formula & space group & method & lowest optical phonon frequency at Γ (imaginary shown as negative) [1/cm] \\
\hline
cesium hexachloroniobate(V) & F-43m & PET-OMat-S (machine-learned potential) & 26.40 \\